Simulation summary

tetragonal PtS (P42/m), (101) facet, terminated by Pt over 2 S, from the bulk band edges by HSE06 -> ionization potential 5.91 eV
monoclinic Y2O2(SO4) (C2/c), (310) facet, terminated by O over 4 O by r2SCAN -> filled surface states above valence top 0.37 eV, empty surface states below conduction bottom 0.15 eV, tensile surface stress averaged over directions 2.0 N/m
HfSiO4 (I41/amd), F on O's site next to a vacancy of Hf by HSE06 (remark: F_O–v_Hf(-5) has rearranged away from the named sites; the host may rearrange around F_O–v_Hf(-5); F_O–v_Hf(-5) may not be converged; the host may rearrange around F_O(-1); v_Hf(-4) may not be converged) -> binding energy (positive if they attract) (F_O(-1) + v_Hf(-4) → F_O–v_Hf(-5)) -0.45 eV
α-quartz SiO2 (P3221), B on Si's site next to Mg on Si's site by r2SCAN (remark: the host may rearrange around B_Si–Mg_Si(+2); the host may rearrange around Mg_Si(+1); a lower state of Mg_Si(+1) may be missing) -> binding energy (positive if they attract) (B_Si(+1) + Mg_Si(+1) → B_Si–Mg_Si(+2)) 1.28 eV